Calculated properties

- monoclinic HfO2 in No. 14, defect pair of substitutional N on the O site and substitutional Zr on the Hf site (N_O–Zr_Hf), charge +2, spin 1/2, on the O site with 3 Hf at a mean 2.08 Å, about C1 symmetry, nucleus: Hf with 7 O at 2.03 to 2.26 Å, 3.1 Å from the atom with the most spin: HSE (remark: the isotropic part lacks core polarization) Hf-177 isotropic HFCC 25.2 MHz, axial part (A∥ − A_iso)/2 of the ¹⁷⁷Hf hyperfine tensor 2.63 MHz